DFT results

Calculations on a neutral Al atom on C's site in unterminated diamond(001) surface in its 2×1 reconstruction (1.01 nm² simulation cell) with r2SCAN+rVV10 (remark: this method missed its lab check; a structure isn't fully relaxed; its electronic state is in doubt) yield a segregation energy from the ninth atomic layer to the fourth atomic layer (between the dimer rows) (negative if favourable) of -1.97 eV.